{"compound": "Ga2BiP", "space_group": "I-42d", "method": "r2SCAN+rVV10", "bulk modulus B [GPa]": 63}
{"compound": "Sc2WRu3", "space_group": "Cmmm", "method": "DFT-r2SCAN", "bulk modulus B [GPa]": 194}